At the PET-OMat-S (machine-learned potential) level, neutral V_{Ge} (next to 3 Ge and 1 Si) in monoclinic SnSi3Ge4 (Pm) (32-atom cell, chemical potentials of the pure elements) shows a formation energy E_f of 1.04 eV.
At the LDA level, neutral P_{Al} (next to 1 As and 3 P) in rhombohedral Al2PAs (R3m) (28-atom cell, chemical potentials of the pure elements) (remark: doubtful: it includes the strain energy of another functional's geometry) shows a formation energy E_f of 2.85 eV.
According to PBEsol, neutral Sc_{i} in hexagonal ScAlCO (P63mc) (32-atom cell, chemical potentials of the pure elements) has a formation energy E_f of 4.20 eV.
At the SevenNet-l3i5 (machine-learned potential) level, neutral P_{B} (site 2 of 2) in tetragonal B3AlP4 (P-4m2) (32-atom cell, chemical potentials of the pure elements) shows a formation energy E_f of 0.94 eV.
At the r²SCAN level, neutral K_{i} in monoclinic KNaH2S2 (Pm) (36-atom cell, chemical potentials of the pure elements) (remark: doubtful: it includes the strain energy of another functional's geometry) shows a formation energy E_f of 0.73 eV.
According to PBEsol, a neutral W vacancy (site 2 of 2) in WN (P63/mmc) (32-atom cell, W-rich) has a formation energy E_f of -1.19 eV.
According to PBEsol, neutral V_{Li} (4-fold site) in rhombohedral Li2AuAlAs2 (R3m) (24-atom cell, chemical potentials of the pure elements) has a formation energy E_f of 0.87 eV.
At the LDA level, neutral O_{i} in trigonal tellurium (+1% biaxial (0001) strain, 27-atom supercell, elemental reference states) (remark: doubtful: it includes the strain energy of another functional's geometry) shows a formation energy E_f of -0.98 eV.
According to PBE, a neutral Sc vacancy (site 3 of 3) in Sc3InAlN5 (Imm2) (30-atom cell, from the pure elements) has a formation energy E_f of 8.84 eV.
At the PBE level, neutral Ta_{Y} in M'-yttrium tantalate (P2/c) (24-atom cell, chemical potentials of the pure elements) shows a formation energy E_f of 5.77 eV.
According to LDA, neutral V_{Al} (next to 1 Al and 3 Se) in hexagonal Al2SeS (P-6m2) (32-atom cell, chemical potentials of the pure elements) (remark: doubtful: it includes the strain energy of another functional's geometry) has a formation energy E_f of 2.51 eV.
According to LDA, neutral H_{i} in tetragonal W2B (ditungsten boride) (I4/mcm) (24-atom cell, W-rich growth conditions) (remark: doubtful: it includes the strain energy of another functional's geometry) has a formation energy E_f of 0.33 eV.
At the PET-OMat-S+D3(BJ) (machine-learned potential) level, neutral V_{In} in monoclinic InGaAl2Sb4 (Pm) (32-atom cell, chemical potentials of the pure elements) shows a formation energy E_f of 1.86 eV.
According to vdW-DF-C09, neutral V_{Se} (site 3 of 4) in a sheet of GeSb2Se4 (28-atom cell, chemical potentials of the pure elements) (remark: doubtful: it includes the strain energy of another functional's geometry) has a formation energy E_f of 1.83 eV.
According to r²SCAN, neutral V_{Pd} in monoclinic CoPdTe4 (P2/m) (24-atom cell, chemical potentials of the pure elements) (remark: doubtful: it includes the strain energy of another functional's geometry) has a formation energy E_f of 1.54 eV.
According to SCAN, neutral V_{Ge} (site 4 of 4) in trigonal SiGe (P3m1) (32-atom cell, Ge-rich growth conditions) (remark: doubtful: it includes the strain energy of another functional's geometry) has a formation energy E_f of 3.71 eV.